DFT results

PBE0-D3(BJ) run on the gas-phase reaction BiEt2 → BiEt + Et finished: Bi-C internuclear distance to the outgoing ligand in the undissociated reactant = 2.269 Å, Σ(Wiberg-Mayer bond orders) to the leaving ligand = 0.94, reciprocal of the compliance constant of the bond that breaks = 168 N/m, Q_Bader(L), L = leaving ligand, reactant geometry = -0.29 e, non-ZPE-corrected dissociation energy to fragments in their unrelaxed geometries = 225 kJ/mol
PBE0-D3(BJ) run on gas-phase reaction BiMe2(CF3) → BiMe2 + CF3 finished: Bi-C internuclear distance to the outgoing ligand in the undissociated reactant = 2.311 Å, Σ(Wiberg-Mayer bond orders) to the leaving ligand = 0.81, reciprocal of the compliance constant of the bond that breaks = 168 N/m, Q_Bader(L), L = leaving ligand, reactant geometry = -0.45 e, non-ZPE-corrected dissociation energy to fragments in their unrelaxed geometries = 248 kJ/mol
PBE0-D3(BJ) run on the gas-phase reaction Bi(nPr)Cl2 → BiCl2 + nPr finished: Bi-C internuclear distance to the outgoing ligand in the undissociated reactant = 2.249 Å, Σ(Wiberg-Mayer bond orders) to the leaving ligand = 0.92, reciprocal of the compliance constant of the bond that breaks = 172 N/m, Q_Bader(L), L = leaving ligand, reactant geometry = -0.22 e, non-ZPE-corrected dissociation energy to fragments in their unrelaxed geometries = 246 kJ/mol